Calculated properties

Within DFT-HSE06, PbGa2S2Se2 (Cccm) (remark: without LO-TO splitting) is found to have a highest Γ-point phonon frequency of 380 1/cm.
GaRhSr (No. 129) (+1.5% (001) biaxial strain, out-of-plane dimension fixed) was studied in AM05, where its calculated band-gap energy equals 0.0 eV.
Within PET-MAD-S 1.6 (machine-learned potential), ZrTiN (Cmmm) is found to have a formation energy of -1.4 eV/atom.
TiCr2 (Fd-3m) (+1.5% biaxial strain in the (001) plane) was studied in MACE-MPA-0 (machine-learned potential) (remark: without LO-TO splitting), where its highest Γ-point phonon frequency equals 360 1/cm.
zircon (ZrSiO4) ((110) in-plane biaxial strain of -1%) was studied in DFT-PBEsol, where its energy relative to the unstrained structure equals 2.347 meV per atom and its mean in-plane normal stress in the tension-positive convention equals -3.253 GPa.
Within DFT-PBEsol, Al4NiLaGe2 (No. 166) is found to have a wavenumber of the lowest-lying optical phonon at the Brillouin zone centre (negative if imaginary) of 81.15 1/cm.
Nb2C (No. 164) was studied in SevenNet-0 (machine-learned potential), where its cell volume per atom equals 14 Å³/atom.
KHSe (No. 107) was studied in vdW-DF2, where its cell volume per atom equals 28 Å³/atom.